Computed values

## Ga₂NP (No. 156), (0001) biaxial strain, ε = -1%
GGA-PBEsol results
volume: 15.3 Å³ per atom

## ZrMg₇ (No. 225)
MACE-MPA-0 (machine-learned potential) results
energy of formation: 0.04 eV per atom

## CuK₅Sb₂ (No. 166), (0001) biaxial strain, ε = -2.4%
LDA results
energy relative to the unstrained cell: 6.546 meV/atom
mean in-plane stress, positive in tension: -1.413 GPa

## NbTaO₅ (No. 11), (001) biaxial strain, ε = -1.5%
GGA-PBE results
mean electron mass: 0.50 electron masses